Simulation summary

Zr2SnGeO8 (space group Cmm2) was studied in DFT-PBEsol, where its hole mass (harmonic mean over directions) equals 1.854 m_e, its shear modulus (Hill average) equals 97.89 GPa, its Young's modulus (Hill average) equals 253.7 GPa, its Poisson's ratio (Hill average) equals 0.296 and its longitudinal speed of sound in a polycrystal equals 7.564 km/s.
AgCrZrS4 (space group P2/m) was studied in HSEsol, where its largest spin moment on one atom equals 3.097 μB.